DFT results

With HSE06 hybrid DFT, we obtain for orthorhombic Sr3PbO4 (space group Amm2, No. 38) a formation energy of -2.31 eV/atom.

With GGA-PBEsol, we obtain for Sn2GeSi5 (space group P-42m) a formation energy of 0.12 eV/atom.

Calculations on hexagonal TiGaAl (space group P-6m2, No. 187) with DFT-LDA yield a formation energy of -0.35 eV/atom.

With LAK, we obtain for Hf3ZrN2S2 (space group P3m1) (remark: doubtful: it includes the strain energy of another functional's geometry) a formation energy of -1.59 eV/atom.

With MACE-MPA-0 (machine-learned potential), we obtain for CaAgAsO4 (space group I-4) a formation energy of -1.75 eV/atom.

Calculations on Hg6S3SeTe2 (space group P3m1) with r2SCAN meta-GGA yield a formation energy of -0.19 eV/atom.

With DFT-LDA, we obtain for orthorhombic YCuAl2 (space group Cmcm, No. 63) (remark: doubtful: it includes the strain energy of another functional's geometry) a formation energy of -0.47 eV/atom.

Calculations on rhombohedral KSbTe2 (space group R3m, No. 160) with GGA-PBEsol yield a formation energy of -0.50 eV/atom.

With rev-vdW-DF2, we obtain for tetragonal Y2CuNi (space group P4/mmm, No. 123) a formation energy of -0.35 eV/atom.

With MS2, we obtain for hexagonal NbPdGe (space group P63mc, No. 186) a formation energy of -0.47 eV/atom.

With r2SCAN meta-GGA, we obtain for CuYIn (space group P63/mmc) a formation energy of -0.46 eV/atom.

Calculations on orthorhombic BaSr2O3 (space group Immm, No. 71) with DFT-LDA yield a formation energy of -2.97 eV/atom.

With r2SCAN meta-GGA, we obtain for TiRuAl2 (space group F-43m) a formation energy of -0.64 eV/atom.

With PET-OMat-S (machine-learned potential), we obtain for trigonal Ti3NbAl2C2 (space group P3m1, No. 156) a formation energy of -0.70 eV/atom.

With r2SCAN meta-GGA, we obtain for hexagonal CsCdSb (space group P63/mmc, No. 194) a formation energy of -0.53 eV/atom.

Calculations on Li2HfF6 (space group P-31m) with r2SCAN meta-GGA yield a formation energy of -3.78 eV/atom.

Calculations on cubic La2Rh (space group Fm-3m, No. 225) with GGA-PBEsol yield a formation energy of -0.42 eV/atom.

With MS2, we obtain for tetragonal CaCu2In (space group P4/mmm, No. 123) a formation energy of 0.03 eV/atom.

With GGA-PBEsol, we obtain for tetragonal CsAgCl2 a formation energy of -1.26 eV/atom.

With PBEsol+SOC, we obtain for tetragonal MgLa2GaN (space group P4/mmm, No. 123) (remark: doubtful: it includes the strain energy of another functional's geometry) a formation energy of -0.78 eV/atom.

With DFT-LDA, we obtain for BaAg2SiS2Te2 (space group C2) a formation energy of -0.71 eV/atom.

Calculations on orthorhombic Si4CGe3 (space group Amm2, No. 38) with SevenNet-0 (machine-learned potential) yield a formation energy of 0.21 eV/atom.

With AM05, we obtain for monoclinic Sr2N2H (space group C2/c, No. 15) a formation energy of -0.75 eV/atom.

Calculations on tetragonal LaGa6Pd (space group P4/mmm, No. 123) with PET-MAD-S 1.6 (machine-learned potential) yield a formation energy of -0.58 eV/atom.

With r2SCAN meta-GGA, we obtain for rhombohedral BeCdZn2Te4 (space group R3m, No. 160) a formation energy of -0.49 eV/atom.

Calculations on rhombohedral Be3Zn2S5 (space group R3m, No. 160) with r2SCAN+D3(BJ)-ATM (remark: doubtful: it includes the strain energy of another functional's geometry) yield a formation energy of -1.13 eV/atom.

Calculations on tetragonal Ta5W3 (space group P4/mmm, No. 123) with PET-OMAD-S (machine-learned potential) yield a formation energy of -0.08 eV/atom.

With r2SCAN meta-GGA, we obtain for rhombohedral FrFeF6 (space group R-3, No. 148) a formation energy of -2.39 eV/atom.

With r2SCAN meta-GGA, we obtain for cubic HfAuCuAl (space group F-43m, No. 216) a formation energy of -0.42 eV/atom.

Calculations on cubic ordered W0.75Mo0.25 (space group Pm-3n, No. 223) with HSE06 hybrid DFT (remark: doubtful: it includes the strain energy of another functional's geometry) yield a formation energy of 0.15 eV/atom.

Calculations on hexagonal Ni3Au2Bi (space group P-6m2, No. 187) with GGA-PBEsol yield a formation energy of 0.10 eV/atom.

Calculations on hexagonal Ta5Zn (space group P-62m, No. 189) with r2SCAN meta-GGA yield a formation energy of 0.23 eV/atom.